Computed values

| compound | space group | system | functional | film's refractive index n at 1266 nm | film's extinction coefficient k at 1266 nm |
|---|---|---|---|---|---|
| TiMo(PO4)3 | Cc | gap: HSE06, wavelength: 1266, pitch: 570, height: 632 | r²SCAN with the gap of HSE06, with independent particles | 1.94 | 0.00 |